Computed values

* HfTi2N4 in Pnma: r2SCAN with the gap of HSE06, with independent particles k_film(193 nm) 1.84, refractive index n of the film at 193 nm 2.78
* Pd3Zn4 in #148: r²SCAN bulk elastic modulus 147 GPa